DFT results

LiCu2Si (Fm-3m) / derived from the RPA on formation and cohesion (on PBEsol's orbitals) / RPA formation energy per Li atom -0.80 eV
Ca3Mn2Ni7 (R3m) / r²SCAN / mass density 5.87 g/cm3 / crystal binding energy relative to isolated atoms 3.89 eV per atom / total DOS at the Fermi energy 0.646 per eV per atom
HfAsPS2 (P3m1) / HSE06 / calculated band-gap energy 0.28 eV
NaLuOsH6 (F-43m) / r²SCAN / magnetization M 0.00 Bohr magnetons per atom
CeB3CN3 (P-62c) / PBE / mass density 5.11 g/cm3 / E_hull (compound itself excluded from the hull) 231 meV per atom / crystal binding energy relative to isolated atoms 6.70 eV per atom
MnCrSe2Br (Pnma) / r2SCAN+rVV10 / mass density 5.22 g/cm3 / E_hull (compound itself excluded from the hull) 38 meV per atom / crystal binding energy relative to isolated atoms 3.77 eV per atom
MgNi2F9 (P1) / r2SCAN+U / formation enthalpy -2.15 eV per atom
Hf3Te4S2 (P3m1) / r2SCAN+rVV10 / magnetization M 0.00 Bohr magnetons per atom
UPd2Ge2 (I4/mmm) / PBE / calculated band-gap energy 0.00 eV
VRe4B3 (I4/mcm) / r²SCAN / calculated band-gap energy 0.00 eV
CuMn5O8 (I-4m2) / r²SCAN / magnetization M 0.71 Bohr magnetons per atom
lithium tetrafluoroaurate (P2_1/c) / r²SCAN / magnetization M 0.00 Bohr magnetons per atom